Br1 F6 Rb1 [#166], +3% biaxial strain in the (10-10) plane, other dimensions held by PET-OMat-S (machine-learned potential) => strain energy 2.840 meV per atom, average of the two in-plane principal stresses (tension taken as positive) 0.757 GPa